## ZnCdSi2As4 (C2)
GLLB-SC results
me*: 0.09 m₀

## CuSbSe (Pnma), neutral Sb-on-Se antisite, 24-atom cell, from the pure elements
r2SCAN+SOC results
remark: doubtful: it includes the strain energy of another functional's geometry
formation enthalpy: 0.95 eV